Formula; Symmetry; System; Method; Result
RbAgF3; Pm-3m; neutral Ag vacancy, 35-atom cell; r2SCAN; density of states within about 0.4 eV of the Fermi energy 0.241 states/eV per atom
GaSb; I-4m2; (100) surface, 8.2 Å film; PBEsol; density of states within about 0.2 eV of the Fermi energy 0.387 states/eV per atom